DFT results

Within vdW-DF2, wurtzite GaN in P63mc (+0.75% biaxial strain in the (0001) plane) is found to have an E_strain of 1.433 meV per atom and a mean in-plane stress σ_∥ (positive = tensile) of 2.336 GPa.